Calculated properties

Task: estimate the rev-vdW-DF2 result for a two-dimensional structure of GeSb2Te4 (Pbam) (1 monolayer).
Answer: ionization potential 4.42 eV